Calculations on the gas-phase dissociation Zr(CF3)(OMe)3⁺ (rearranged) → Zr(CF3)(OMe)2⁺ (rearranged) + OCH3 with ωB97M-V//ωB97X-D3(BJ) (remark: not checked against measurements) yield a dissociation energy D_0 of 1.38 eV.